Simulation summary

Crystal; Symmetry; Case; measured; Theory; Remark; Result
hexagonal Ir4GeSi; P-6m2; -; -; DFT (PBE); -; calculated bandgap 0.00 eV
monoclinic In2SeS; Pm; +2.4% biaxial strain in the (001) plane; -; PBE+D3(BJ); doubtful: the gap is so narrow that the bands may be crossed or inverted; calculated bandgap 0.05 eV
trigonal Tl4V2O7; P-3m1; +2% uniaxial strain along [1-100]; -; r2SCAN meta-GGA; -; calculated lowest direct band-gap energy E_dir 2.861 eV
trigonal TaNbC2; P3m1; -; -; MACE-MPA-0 (machine-learned potential); -; bulk modulus 341 GPa
PbY2ZrO6; R32; on the lattice of PbSc2ZrO6; -; DFT (PBEsol); -; "average nearest-neighbour interatomic distance 2.045 Å; ⟨dNN⟩ (Y site, 6-fold coordination) 2.125 Å"
SnSi6Ge7; R3; +1.6% biaxial strain in the (0001) plane, other dimensions held; -; PET-OMat-S (machine-learned potential); -; "E_strain 6.022 meV/atom; mean in-plane stress (negative in compression) 2.541 GPa"
monoclinic Bi6S2Se3Te4; Cm; -; -; PET-OMat-S+D3(BJ) (machine-learned potential); -; bulk modulus 34 GPa
tetragonal MoWO6; P4mm; +3% uniaxial strain along [100], other dimensions held; -; HSE06@PBE; -; calculated lowest direct band-gap energy E_dir 1.772 eV
orthorhombic Hf3ZrO8; Pmmm; -; -; DFT (PBE); doubtful: it includes the strain energy of another functional's geometry; E_f -3.54 eV atom⁻¹
hexagonal AlB7P8; P-6m2; at 6 GPa; -; MACE-MPA-0+D3(BJ) (machine-learned potential); -; average volume per atom 13.7 Å³/atom
AlInGa2O6; Cm; -; -; SevenNet-l3i5 (machine-learned potential); -; "VRH shear modulus G 47.49 GPa; aggregate Young's modulus Y (VRH) 122.6 GPa; Poisson's ratio νH in the Hill approximation 0.291; isotropic aggregate VP 5.502 km s⁻¹; transverse acoustic velocity vT in polycrystalline form 2.986 km s⁻¹; Debye temperature from elastic wave velocities 436.2 K"
Si2CGe; P-4m2; -2% biaxial strain in the (001) plane; -; GFN1-xTB (tight binding); -; wavenumber of the lowest-lying optical phonon at the Brillouin zone centre (negative if imaginary) 153.0 cm⁻¹
monoclinic WMo5; P2/m; -0.5% uniaxial strain along [100]; -; DFT (PBEsol); -; average volume per atom 15.4 Å³/atom
tetragonal GeSc2Se2Te2; I-4m2; at 3 GPa; -; DFT (PBEsol); -; "cell parameter a 5.506 Å; lattice constant c 11.22 Å; calculated density 5.619 g/cc; average nearest-neighbour interatomic distance 2.739 Å; shortest center-to-vertex distance in the Sc coordination polyhedron 2.719 Å; maximum distance from Sc to its first-shell neighbors 2.780 Å"
orthorhombic Cd4HgTe5; Imm2; +1.5% uniaxial strain along [100]; -; Stillinger-Weber (force field); -; average volume per atom 34.1 Å³/atom
CrB-type HfAl; Cmcm; at 15 GPa; -; DFT (PBE); -; average volume per atom 17.2 Å³/atom
monoclinic Pt5CoSi2Ge; Pm; -1% biaxial strain in the (001) plane; -; DFT (PBEsol); -; "mean density of states in a window of roughly ±0.2 eV centred on EF 0.546 states/eV per atom; spin polarization near EF -27.78 %; largest local spin magnetic moment μ_spin 0.367 μB; E_strain 2.244 meV/atom; mean in-plane stress (negative in compression) -2.528 GPa"
trigonal Mo2Ru2CP3; P3m1; -; -; DFT-LDA; -; mean density of states in a window of roughly ±0.2 eV centred on EF 0.647 states/eV per atom
Pt2SSe3; -; two-dimensional structure, +1% biaxial strain in its plane; -; DFT (PBEsol); -; "average nearest-neighbour interatomic distance 2.449 Å; out-of-plane distance between the outermost atoms 2.628 Å; shortest center-to-vertex distance in the S coordination polyhedron 2.395 Å; maximum distance from S to its first-shell neighbors 2.411 Å"
Sc2Ge2Te5; P-3m1; -; -; HSEsol; -; calculated lowest direct band-gap energy E_dir 1.060 eV
WMoSe4; P-6m2; -; -; rev-vdW-DF2; -; E_f -0.62 eV atom⁻¹
orthorhombic Mo5B6; Cmmm; on the lattice of Ta5B6; -; r2SCAN+rVV10+SOC; -; mean density of states in a window of roughly ±0.4 eV centred on EF 0.447 states/eV per atom
SrCaFeBiO6; F-43m; -; -; DFT (PBEsol); not the ground state; average volume per atom 13.1 Å³/atom
WMoSeTe3; -; two-dimensional structure; -; DFT (PBEsol); -; "cell parameter a 3.430 Å; length of lattice vector b 5.939 Å; average nearest-neighbour interatomic distance 2.613 Å; out-of-plane distance between the outermost atoms 3.681 Å"
monoclinic TaNb3C4; C2/m; -; -; MACE-MPA-0 (machine-learned potential); -; "VRH shear modulus G 188.2 GPa; aggregate Young's modulus Y (VRH) 478.0 GPa"
tetragonal Sr2TiSnO6; P4/mmm; -; -; HSE06 hybrid DFT; -; calculated bandgap 3.38 eV
spinel Na2WO4; -; -1.5% uniaxial strain along [111]; unstrained Na2WO4 (spinel, Fd-3m): a = 9.13 Å (298 K); DFT (PBEsol); -; "cell parameter a 9.091 Å; calculated density 5.195 g/cc; average nearest-neighbour interatomic distance 1.953 Å; shortest center-to-vertex distance in the W coordination polyhedron 1.786 Å; maximum distance from W to its first-shell neighbors 1.787 Å; average transverse strain 0.447 %"
Hf2ZrS4Se2; -; sheet, +1.6% uniaxial strain along a shortest lattice vector; -; DFT (PBEsol); -; "E_strain 2.223 meV/atom; 2D uniaxial stress σ (positive in tension) 1.162 N/m"
H3OBr; -; two-dimensional structure; -; rSCAN; -; ionisation energy 7.88 eV
monoclinic HfGe2SiO8; Pm; -1.6% biaxial strain in the (001) plane; -; DFT (PBEsol); -; "cell parameter a 4.394 Å; length of lattice vector b 2.872 Å; lattice constant c 9.154 Å; calculated density 6.898 g/cc; average nearest-neighbour interatomic distance 1.861 Å; shortest center-to-vertex distance in the Hf coordination polyhedron 2.004 Å"
tetragonal BaMnSb2; I4/mmm; +1% biaxial strain in the (001) plane; -; HSE06 hybrid DFT; -; magnetization M 0.00 μB per atom
cubic InSe; F-43m; -; -; r2SCAN+rVV10; -; "mean density of states in a window of roughly ±0.2 eV centred on EF 0.586 states/eV per atom; ⟨vF⟩ 4.876 10⁵ m/s"